## Ag₃Cu₄(11-20) (space group R-3m), 6.8 Å thick film
r2SCAN+SOC results
remark: doubtful: the k-mesh, or the interpolation on it, may be too coarse
DOS within ~0.2 eV of E_F: 0.328 states/eV per atom